formula; space group; system; theory; remark; result
AsSeBr; P6₃mc; -; PBEsol+D3(BJ); -; atomic volume 23.6 Å³/atom
Pb₂HgSn₃Se₆; C2/m; -3% uniaxial strain along [010], other dimensions held; ωB97X; -; computed minimum direct band gap 4.866 eV
MgAgGaTe3; Cm; -; optPBE-vdW; without LO-TO splitting; highest-frequency Γ mode without LO–TO splitting 252 1/cm
Y2Rh2In; Immm; -; HISS; -; atomic volume 21.1 Å³/atom
AlBAsSb; R3m; -; PET-OMAD-S (machine-learned potential); -; atomic volume 20.3 Å³/atom
Au2Ni2SnSb; I4mm; -; SOGGA11; -; atomic volume 18.1 Å³/atom
In₂Al₃As₃Bi₂; Imm2; on the lattice of In2Al3As3Sb2; HSE06; -; computed bandgap 0.43 eV
Sr2Ca2Bi2S; I4/mmm; -4.5% uniaxial strain along [001], other dimensions held; PET-MAD-S 1.6 (machine-learned potential); -; "strain energy 20.69 meV atom⁻¹; uniaxial tensile stress (negative in compression) -4.525 GPa"
MgPb₂I₆; C2/m; -1.5% uniaxial strain along [010]; HSE12s; -; computed bandgap 3.09 eV
Ta₅Fe; P4/mmm; +2.4% biaxial strain in the (100) plane, other dimensions held; PBEsol+DMFT; -; "largest long-lived d-shell local moment in the paramagnetic state 0.547 μ_B; largest instantaneous d-shell magnetic moment 1.867 μ_B; mass enhancement factor 1.243"
BeCu₂SnTe₄; I-42m; -; PBEsol; -; electronic density of states near the Fermi level (within about 0.2 eV) 0.156 states/eV per atom
ZnIn2GeN4; I-42m; -; PBEsol; -; atomic volume 13.3 Å³/atom